DFT results

r2SCAN+rVV10 gives monoclinic P21/c ZrO2 with 12.5% cation-site Ga doping and 3.12% of O sites vacant for charge compensation (epitaxially strained to the (111) plane of the polar phase at 0% biaxial strain, in its own lowest-energy orientation, single Zr28Ga4O62 SQS) (remark: the monoclinic phase is strongly distorted) an average Born effective charge of Ga of 3.42 e, an average Born effective charge of Zr of 5.28 e and an average Born effective charge of O of -2.61 e.